DFT results

crystal & space group & functional & result \\
\hline
NbTi3N4 & P4/mmm, No. 123 & r2SCAN & density of states N(E) averaged over approximately E_F ± 0.2 eV 0.421 states/eV per atom \\
HfZr2NbS8 & Pmm2 & PBE & lowest ω_opt(Γ) (< 0 if imaginary) -103.0 cm-1 \\